Calculated properties

Task: estimate the r2SCAN+rVV10 result for Ba3InBi3 intermetallic (Cmce).
Answer: incompressibility 30 GPa

Q: What does DFT (r2SCAN) give for scandium molybdenum arsenide (Sc6MoAs2) (P-62m)?
A: The incompressibility is 85 GPa.

Task: estimate the r2SCAN+U result for manganese iron titanium oxide (MnFeTi2O6) (P1).
Answer: incompressibility 180 GPa

Q: What does DFT (r2SCAN) give for barium strontium lanthanum oxide (BaSrLa4O8) (Pmc2_1)?
A: The incompressibility is 78 GPa.

Q: What does r2SCAN+rVV10 give for calcium lanthanum copper selenide (Ca2LaCuSe4) (Cmcm)?
A: The incompressibility is 61 GPa.

Task: estimate the DFT (r2SCAN) result for strontium cobalt zirconium nitride (SrCoZr2N4) (Cmcm).
Answer: incompressibility 171 GPa

Task: estimate the DFT (r2SCAN) result for La4Pt3Zn intermetallic (Pmm2).
Answer: incompressibility 74 GPa

Q: What does DFT (r2SCAN) give for TaAsO4 (P-1)?
A: The incompressibility is 58 GPa.